normal Hf-O bond in the near-interface region of HfO2 on Ge(001), 1.8 Å into the amorphous HfO2 from interface 1, the upper (001) face of Ge against HfO2, total charge 0, reaction: among the atoms of Hf-O + H2O, a step that breaks Ge-Ge, O-Hf, O-Hf, Hf-O and O-H and forms Ge-O, Hf-O, Hf-O and O-H
functional: r2SCAN + transition-state theory with a kT/h prefactor
remark: one path at one site in one model; a more direct path may be much lower; an end point may not be fully relaxed; r2SCAN's zero-point terms may not suit the hybrids; not checked against measurements
log10 of the zero-point-corrected reverse rate per second (at 125 °C): -16.3
log10 of the zero-point-corrected reverse rate per second (at 400 °C): -4.1

alpha-quartz SiO2, Li in an interstitial position adjacent to N on the O site (Li_i–N_O), charge -1, spin 1/2, about C1 symmetry, nucleus: Li with 3 O at 1.85 to 2.10 Å, 1 N at 1.89 Å and 1 Si at 2.51 Å, part of the defect, 2.7 Å from the atom with the most spin
functional: DD-PBE0 on HSE06 geometries
remark: this charge is never the stable one
isotropic ⁷Li hyperfine coupling a: 1.48 MHz
axial ⁷Li hyperfine coupling b (A∥ = a + 2b): 0.85 MHz
quadrupole coupling eQVzz/h of ⁷Li: 0.27 MHz
net spin on the atom (in its Voronoi cell): 0.004 electrons

amorphous In-Zn oxide (In:Zn = 1:2), O atom (bonded to 1 In and 3 Zn; 2.68 Å from the defect) at interstitial H (charge -1; as a hydroxyl; nearest metals Zn at 2.5 Å, Zn at 2.6 Å, Zn at 2.6 Å, In at 2.7 Å and In at 2.7 Å)
functional: r2SCAN
remark: not checked against measurements; a learned potential made the glass; it may ionize in a larger cell; metals trap two of the electrons, and in HSE06 such forms are almost never as stable as charge +1; includes a lasting rearrangement of the glass; without the cell's charged background, about 0.2 eV higher per unit of positive charge; with the core hole its sign may differ
initial-state O 1s binding-energy shift (relative to its element's mean in the defect-free film): 0.51 eV
initial-state O 1s binding-energy shift (relative to the same atom without the defect): 0.01 eV

pristine Ru(10-10), ordered monolayer of the carboxylic acid C9H18O2 (R-COOH → RCOO* + ½ H2, R = octyl), 3.49 molecules per nm², 2 per cell
functional: rev-vdW-DF2
remark: this kind of calculation missed its lab check; such tilts were far too large
mean tilt of the tails from the surface normal: 53 degrees

reaction Ti(CH3)2Cp2* → Ti(CH3)2(Cp)* + (Cp)* on Si-terminated C54-TiSi2(111) precovered with 7.7 CH3 per nm², 1.82 nm² cell
functional: harmonic transition-state theory on optB88-vdW//rev-vdW-DF2
remark: the same calculation in rev-vdW-DF2 missed its lab check on clean surfaces' barriers; the surface itself rearranges; only an estimate, as no saddle converged; may be too fast, as any rise to the separated fragments isn't counted
log10 of the forward rate constant in s⁻¹ (200 °C): -14.0
log10 of the forward rate constant in s⁻¹ (300 °C): -8.9
log10 of the forward rate constant in s⁻¹ (400 °C): -5.2
log10 of the reaction probability per collision from the gas (300 °C, if the layer doesn't block it): -19.6

single Zn atom adsorbed at a close-packed step of Ir(100)
functional: r2SCAN+rVV10
distance to the nearest Ir atom (at the step's foot): 2.58 Å
Bader charge (at the step's foot): 0.51 e
magnitude of its Hirshfeld spin moment (at the step's foot): 0.00 μB

MoSi2 (No. 139), F bound to the Si vacancy, F next to 1 Mo and 4 Si
functional: r2SCAN
Bader charge of F: -0.78 e
Bader volume of F: 9.5 Å³

Si3N4 on the polar faces of GaN, Ga atom (bonded to 4 N at 1.87 to 1.99 Å; 3.0 Å from the defect's centre; 1.4 Å into the GaN from the interface at the N face (000-1) of GaN) at a Si dangling bond (backed by three N) (charge 0; spin moment 1 μB; 1.0 Å into the amorphous Si3N4 from the interface at the N face (000-1) of GaN) in a stack
functional: HSE06 ΔSCF
remark: atoms' shifts narrowly missed their lab check; one small model of the interface; the mean of any spin-split line
core-level Ga 2p binding-energy shift (relative to the mean line inside the GaN without the defect): 0.00 eV